According to HSE06 ΔSCF on r2SCAN+rVV10 geometries, a surface Hf atom (bonded to 6 O, and to N of the adsorbate; 1.5 Å below the adsorbate-free surface's top heavy atom; one of 2 alike) beside the adsorbed product of the step O-H* + Ta(NtBu)(NEt2)3 → O-Ta(NtBu)(NEt2)2* + HNEt2 on hydroxylated monoclinic HfO2 (-111) facet with 2.3 terminal OH and 2.3 μ-OH groups per nm² (coverage 0.76 per nm²) (remark: its lab check passed, but had no case like this; the product may have lower forms; less sure for a transition metal in a compound) has a ΔBE(Hf 4f7/2) vs. the substrate peak of -0.12 eV.